{"compound": "Ti2NbBi", "space_group": "P4/mmm", "method": "r2SCAN meta-GGA", "modulus of rigidity [GPa]": 62.6, "Young's modulus of elasticity [GPa]": 161, "Poisson ratio (ν)": 0.29, "volumetric mass density [g/cm3]": 8.72, "bulk modulus under hydrostatic loading [GPa]": 126, "Ranganathan–Ostoja-Starzewski anisotropy index": 0.08}
{"compound": "Ti5Sn3S", "space_group": "P63/mcm", "method": "r2SCAN meta-GGA", "modulus of rigidity [GPa]": 76.0, "Young's modulus of elasticity [GPa]": 189, "Poisson ratio (ν)": 0.24, "volumetric mass density [g/cm3]": 6.49, "bulk modulus under hydrostatic loading [GPa]": 120, "Ranganathan–Ostoja-Starzewski anisotropy index": 0.02}
{"compound": "Li2CdSb", "space_group": "Fm-3m", "method": "r2SCAN meta-GGA", "modulus of rigidity [GPa]": 9.6, "Young's modulus of elasticity [GPa]": 26.7, "Poisson ratio (ν)": 0.39, "volumetric mass density [g/cm3]": 5.32, "bulk modulus under hydrostatic loading [GPa]": 38.8, "Ranganathan–Ostoja-Starzewski anisotropy index": 51}
{"compound": "TaRhAu2", "space_group": "Pmma", "method": "r2SCAN meta-GGA", "modulus of rigidity [GPa]": 44.7, "Young's modulus of elasticity [GPa]": 124, "Poisson ratio (ν)": 0.39, "volumetric mass density [g/cm3]": 16.8, "bulk modulus under hydrostatic loading [GPa]": 182, "Ranganathan–Ostoja-Starzewski anisotropy index": 0.88}